formula & symmetry & case & experimental value & method & result \\
\hline
bismutocolumbite (bismuth niobate) & - & temperature: 300 & - & Boltzmann equation in PBEsol & PBEsol-BTE ⟨κ$_{lat}$⟩ at room temperature 2.38 W/(m K); PBEsol Boltzmann-transport lattice thermal conductivity κ$_l$ along the lowest-κ direction at room temperature 2.02 W/(m K); κ$_L$,max/κ$_L$,min at room temperature from the PBEsol phonon BTE 1.43; PBEsol-BTE average phonon linewidth normalized by frequency at room temperature 3.55 %; relative contribution of phonon coherences to the lattice thermal conductivity at room temperature (BTE, PBEsol) 21.37 % \\
LaRb$_2$Cl$_5$ & Pnma & temperature: 300 & - & Boltzmann equation in PBEsol & PBEsol-BTE ⟨κ$_{lat}$⟩ at room temperature 0.467 W/(m K); PBEsol Boltzmann-transport lattice thermal conductivity κ$_l$ along the lowest-κ direction at room temperature 0.40 W/(m K); κ$_L$,max/κ$_L$,min at room temperature from the PBEsol phonon BTE 1.49; PBEsol-BTE average phonon linewidth normalized by frequency at room temperature 7.61 %; relative contribution of phonon coherences to the lattice thermal conductivity at room temperature (BTE, PBEsol) 39.37 % \\
Al$_6$Ba$_5$O$_{14}$ & Cmc2$_1$ & temperature: 300 & - & Boltzmann equation in PBEsol & PBEsol-BTE ⟨κ$_{lat}$⟩ at room temperature 2.54 W/(m K); PBEsol Boltzmann-transport lattice thermal conductivity κ$_l$ along the lowest-κ direction at room temperature 2.12 W/(m K); κ$_L$,max/κ$_L$,min at room temperature from the PBEsol phonon BTE 1.39; PBEsol-BTE average phonon linewidth normalized by frequency at room temperature 1.94 %; relative contribution of phonon coherences to the lattice thermal conductivity at room temperature (BTE, PBEsol) 20.90 % \\
MgGa10O16 & R3m & temperature: 300, grain: 20 & - & Boltzmann equation in PBEsol & PBEsol-BTE ⟨κ$_{lat}$⟩ at room temperature 12.00 W/(m K); PBEsol Boltzmann-transport lattice thermal conductivity κ$_l$ along the lowest-κ direction at room temperature 11.80 W/(m K); κ$_L$,max/κ$_L$,min at room temperature from the PBEsol phonon BTE 1.05; PBEsol-BTE average phonon linewidth normalized by frequency at room temperature 1.73 %; relative contribution of phonon coherences to the lattice thermal conductivity at room temperature (BTE, PBEsol) 7.75 %; average lattice thermal conductivity for a grain size of 20 nm at room temperature (BTE, PBEsol) 3.17 W/(m K) \\
ilmenite zinc metastannate & - & temperature: 300 & - & Boltzmann equation in PBEsol & PBEsol-BTE ⟨κ$_{lat}$⟩ at room temperature 6.16 W/(m K); PBEsol Boltzmann-transport lattice thermal conductivity κ$_l$ along the lowest-κ direction at room temperature 5.28 W/(m K); κ$_L$,max/κ$_L$,min at room temperature from the PBEsol phonon BTE 1.25; PBEsol-BTE average phonon linewidth normalized by frequency at room temperature 2.52 %; relative contribution of phonon coherences to the lattice thermal conductivity at room temperature (BTE, PBEsol) 5.41 % \\
ringwoodite (magnesium orthosilicate) & - & temperature: 300, grain: 20 & Mg2SiO4 (forsterite, Pnma): thermal conductivity 5.573 W/(m K) & Boltzmann equation in PBEsol & PBEsol-BTE ⟨κ$_{lat}$⟩ at room temperature 30.19 W/(m K); PBEsol Boltzmann-transport lattice thermal conductivity κ$_l$ along the lowest-κ direction at room temperature 30.19 W/(m K); κ$_L$,max/κ$_L$,min at room temperature from the PBEsol phonon BTE 1.00; PBEsol-BTE average phonon linewidth normalized by frequency at room temperature 0.88 %; relative contribution of phonon coherences to the lattice thermal conductivity at room temperature (BTE, PBEsol) 2.40 %; average lattice thermal conductivity for a grain size of 20 nm at room temperature (BTE, PBEsol) 9.94 W/(m K) \\
Be$_2$HgTe$_3$ & Cc & temperature: 300 & - & Boltzmann equation in PBEsol & PBEsol-BTE ⟨κ$_{lat}$⟩ at room temperature 3.80 W/(m K); PBEsol Boltzmann-transport lattice thermal conductivity κ$_l$ along the lowest-κ direction at room temperature 3.53 W/(m K); κ$_L$,max/κ$_L$,min at room temperature from the PBEsol phonon BTE 1.15; PBEsol-BTE average phonon linewidth normalized by frequency at room temperature 1.10 %; relative contribution of phonon coherences to the lattice thermal conductivity at room temperature (BTE, PBEsol) 2.31 % \\
gallium arsenide & - & temperature: 300 & thermal conductivity 0.44 W/(cm K) & Boltzmann equation in PBEsol & PBEsol-BTE ⟨κ$_{lat}$⟩ at room temperature 38.04 W/(m K); PBEsol Boltzmann-transport lattice thermal conductivity κ$_l$ along the lowest-κ direction at room temperature 38.04 W/(m K); κ$_L$,max/κ$_L$,min at room temperature from the PBEsol phonon BTE 1.00; PBEsol-BTE average phonon linewidth normalized by frequency at room temperature 0.70 %; relative contribution of phonon coherences to the lattice thermal conductivity at room temperature (BTE, PBEsol) 0.00 % \\
HgMg$_2$Se$_3$ & Cc & temperature: 300 & - & Boltzmann equation in PBEsol & PBEsol-BTE ⟨κ$_{lat}$⟩ at room temperature 1.41 W/(m K); PBEsol-BTE average phonon linewidth normalized by frequency at room temperature 2.80 % \\
MgHgCd2Se4 & I-42m & temperature: 300 & - & Boltzmann equation in PBEsol & PBEsol-BTE ⟨κ$_{lat}$⟩ at room temperature 1.83 W/(m K); PBEsol Boltzmann-transport lattice thermal conductivity κ$_l$ along the lowest-κ direction at room temperature 1.76 W/(m K); κ$_L$,max/κ$_L$,min at room temperature from the PBEsol phonon BTE 1.07; PBEsol-BTE average phonon linewidth normalized by frequency at room temperature 3.30 %; relative contribution of phonon coherences to the lattice thermal conductivity at room temperature (BTE, PBEsol) 5.09 % \\
Ti$_3$Sc$_4$O$_{12}$ & P$\bar{1}$ & temperature: 300, grain: 20 & - & Boltzmann equation in PBEsol & PBEsol-BTE ⟨κ$_{lat}$⟩ at room temperature 3.35 W/(m K); PBEsol Boltzmann-transport lattice thermal conductivity κ$_l$ along the lowest-κ direction at room temperature 2.94 W/(m K); κ$_L$,max/κ$_L$,min at room temperature from the PBEsol phonon BTE 1.35; PBEsol-BTE average phonon linewidth normalized by frequency at room temperature 4.89 %; relative contribution of phonon coherences to the lattice thermal conductivity at room temperature (BTE, PBEsol) 30.64 %; average lattice thermal conductivity for a grain size of 20 nm at room temperature (BTE, PBEsol) 2.34 W/(m K) \\
HfCa$_6$S$_8$ & Fm$\bar{3}$m & temperature: 300 & - & Boltzmann equation in PBEsol & PBEsol-BTE ⟨κ$_{lat}$⟩ at room temperature 5.58 W/(m K); PBEsol Boltzmann-transport lattice thermal conductivity κ$_l$ along the lowest-κ direction at room temperature 5.58 W/(m K); κ$_L$,max/κ$_L$,min at room temperature from the PBEsol phonon BTE 1.00; PBEsol-BTE average phonon linewidth normalized by frequency at room temperature 1.03 %; relative contribution of phonon coherences to the lattice thermal conductivity at room temperature (BTE, PBEsol) 6.70 % \\
Ti$_3$SiO$_8$ & P$\bar{4}$3m & temperature: 300, grain: 20 & - & Boltzmann equation in PBEsol & PBEsol-BTE ⟨κ$_{lat}$⟩ at room temperature 3.82 W/(m K); PBEsol Boltzmann-transport lattice thermal conductivity κ$_l$ along the lowest-κ direction at room temperature 3.82 W/(m K); κ$_L$,max/κ$_L$,min at room temperature from the PBEsol phonon BTE 1.00; PBEsol-BTE average phonon linewidth normalized by frequency at room temperature 4.33 %; relative contribution of phonon coherences to the lattice thermal conductivity at room temperature (BTE, PBEsol) 24.80 %; average lattice thermal conductivity for a grain size of 20 nm at room temperature (BTE, PBEsol) 3.09 W/(m K) \\
AgYTe$_2$ & P$\bar{4}$2$_1$m & temperature: 300 & - & Boltzmann equation in PBEsol & PBEsol-BTE ⟨κ$_{lat}$⟩ at room temperature 1.24 W/(m K); PBEsol Boltzmann-transport lattice thermal conductivity κ$_l$ along the lowest-κ direction at room temperature 1.23 W/(m K); κ$_L$,max/κ$_L$,min at room temperature from the PBEsol phonon BTE 1.01; PBEsol-BTE average phonon linewidth normalized by frequency at room temperature 3.53 %; relative contribution of phonon coherences to the lattice thermal conductivity at room temperature (BTE, PBEsol) 10.66 % \\